DFT results

Within r²SCAN, RbK₂Gd(PO₄)₂ (P-3m1) is found to have an electron occupation of the 4p subshell per rubidium atom of 6.0, a band center ε_4p − E_VBM of occupied Rb states of -8.99 eV, an electron occupation of the 3p subshell per potassium atom of 6.0, a band center ε_3p − E_VBM of occupied K states of -11.74 eV, an electron occupation of the 5d subshell per gadolinium atom of 1.3 and a band center ε_5d − E_VBM of occupied Gd states of -3.78 eV. Ba₂In₂O₅ (C2/c) was studied in r²SCAN, where its electron occupation of the 5p subshell per barium atom equals 5.9, its band center ε_5p − E_VBM of occupied Ba states equals -10.78 eV, its electron occupation of the 5s subshell per indium atom equals 0.6, its band center ε_5s − E_VBM of occupied In states equals -5.00 eV, its electron occupation of the 5p subshell per indium atom equals 0.8 and its band center ε_5p − E_VBM of occupied In states equals -2.86 eV. Within r²SCAN, Li₅AtCl₄ (P3m1) is found to have an electron occupation of the 6p subshell per astatine atom of 5.7, a band center ε_6p − E_VBM of occupied At states of -2.04 eV, an electron occupation of the 3p subshell per chlorine atom of 5.8 and a band center ε_3p − E_VBM of occupied Cl states of -4.23 eV. CdGe₃Br₈ (R-3m) was studied in r2SCAN+rVV10, where its electron occupation of the 4d subshell per cadmium atom equals 10, its band center ε_4d − E_VBM of occupied Cd states equals -7.94 eV, its electron occupation of the 4s subshell per germanium atom equals 2.0, its band center ε_4s − E_VBM of occupied Ge states equals -6.04 eV, its electron occupation of the 4p subshell per germanium atom equals 1.6 and its electron occupation of the 4p subshell per bromine atom equals 5.3. FeRh₆Zn (P4/mmm) was studied in r²SCAN, where its electron occupation of the 3d subshell per iron atom equals 6.4, its band center ε_3d − EF of occupied Fe states equals -3.57 eV, its electron occupation of the 4d subshell per rhodium atom equals 8.3, its band center ε_4d − EF of occupied Rh states equals -2.70 eV, its electron occupation of the 3d subshell per zinc atom equals 10 and its band center ε_3d − EF of occupied Zn states equals -7.08 eV. Within r2SCAN+rVV10, C₆H₃₄B₂₀N₂O₂ (P-1) is found to have an electron occupation of the 2p subshell per carbon atom of 2.8, a band center ε_2p − E_VBM of occupied C states of -4.73 eV, an electron occupation of the 1s subshell per hydrogen atom of 0.7, a band center ε_1s − E_VBM of occupied H states of -4.12 eV, an electron occupation of the 2p subshell per boron atom of 2.3 and a band center ε_2p − E_VBM of occupied B states of -3.16 eV. Li₃Mg₅PbSb₃ (R3m) was studied in r2SCAN+rVV10, where its electron occupation of the 5p subshell per antimony atom equals 5.0 and its band center ε_5p − E_VBM of occupied Sb states equals -2.77 eV. KTlF₄ (P3₁) was studied in r²SCAN, where its electron occupation of the 3p subshell per potassium atom equals 6.0, its band center ε_3p − E_VBM of occupied K states equals -9.05 eV, its electron occupation of the 6s subshell per thallium atom equals 0.6, its band center ε_6s − E_VBM of occupied Tl states equals -4.27 eV, its electron occupation of the 6p subshell per thallium atom equals 0.5 and its band center ε_6p − E_VBM of occupied Tl states equals -2.14 eV. PdSn₄ (P4/nbm) was studied in r²SCAN, where its electron occupation of the 4d subshell per palladium atom equals 9.3, its band center ε_4d − EF of occupied Pd states equals -3.79 eV, its electron occupation of the 5s subshell per tin atom equals 1.6, its band center ε_5s − EF of occupied Sn states equals -6.91 eV, its electron occupation of the 5p subshell per tin atom equals 2.4 and its band center ε_5p − EF of occupied Sn states equals -3.42 eV. Within r2SCAN+rVV10, C4H9Br3FMnN (P21) is found to have an electron occupation of the 2p subshell per carbon atom of 2.8, a band center ε_2p − E_VBM of occupied C states of -5.80 eV, an electron occupation of the 4p subshell per bromine atom of 5.6, a band center ε_4p − E_VBM of occupied Br states of -2.08 eV, an electron occupation of the 2p subshell per fluorine atom of 5.4 and a band center ε_2p − E_VBM of occupied F states of -5.21 eV. Within r2SCAN+rVV10, C₁₀H₁₅NO₃ (P2₁) is found to have an electron occupation of the 2p subshell per carbon atom of 2.7, a band center ε_2p − E_VBM of occupied C states of -4.97 eV, an electron occupation of the 1s subshell per hydrogen atom of 0.7, a band center ε_1s − E_VBM of occupied H states of -5.13 eV, an electron occupation of the 2p subshell per oxygen atom of 4.6 and a band center ε_2p − E_VBM of occupied O states of -3.28 eV. Within r²SCAN, BaCaZnIn (F-43m) is found to have an electron occupation of the 5p subshell per barium atom of 6.0, a band center ε_5p − EF of occupied Ba states of -13.57 eV, an electron occupation of the 3d subshell per zinc atom of 10, a band center ε_3d − EF of occupied Zn states of -7.14 eV, an electron occupation of the 5s subshell per indium atom of 1.7 and a band center ε_5s − EF of occupied In states of -4.98 eV.